DFT (PBEsol) gives neutral antisite aluminum on the silicon sublattice in AlNbCSi (space group R3m, no. 160) (28-atom supercell, elemental reference states) a formation energy E_f of 0.10 eV.